Simulation summary

Task: estimate the PBE0-D3(BJ) result for the gas-phase reaction TeMe(iBu) → TeMe + iBu.
Answer: Te-C bond length to the leaving ligand in the reactant 2.156 Å, Wiberg-Mayer bond order to the leaving group (total) 0.97, relaxed force constant of the breaking bond 201 N/m, q<sub>Bader</sub>(LG), reactant (LG = leaving group) -0.19 e and vertical electronic dissociation energy (unrelaxed fragments) 280 kJ mol⁻¹